Computed values

Formula, Symmetry, Case, Method, Remark, Loss of lattice thermal conductivity (LTC) at 300 K [%], Increase in thermal resistivity at 300 K [m K/kW]
4H-SiC, P63mc, "Er on C's site, 4H polytype, quasi-cubic (k) C site, charge +3, Er relaxed off the site, like an interstitial beside a vacancy, no free-carrier scattering, 1e20 defects/cm³, averaged over directions", r2SCAN + T-matrix and Boltzmann transport, this method missed its lab check on dopants that give free carriers; the defect's scattering is probably a little low, 78, 8.4